{"compound": "Ga3In2AsSb4", "space_group": "#8", "method": "r²SCAN", "lattice constant a [Å]": 14.55, "lattice constant b [Å]": 4.394, "lattice constant c [Å]": 10.74, "β of the conventional cell [°]": 119.4}